First-principles data

According to RPBE, a nanosheet of ordered TiS1.5Se0.5 has a CBM depth below vacuum of 5.82 eV.

According to PBE, Ru3Ni intermetallic [Pmmm] has a near-Fermi-level density of states (DOS, window half-width ≈ 0.2 eV) of 1.211 states/eV per atom and a ⟨v_F⟩ of 3.774 10⁵ m/s.

At the PBE level, HfSi2N4 [R3m] shows a calculated E_g of 2.35 eV.

According to PBEsol+D3(BJ), zinc-blende aluminum monophosphide [F-43m] has an average volume per atom of 20.1 A^3/atom.